DFT results

InCa<sub>2</sub> (No. 62) / PBEsol+D3(BJ) / average DOS within approximately ±0.4 eV of the Fermi level: 0.809 states/eV per atom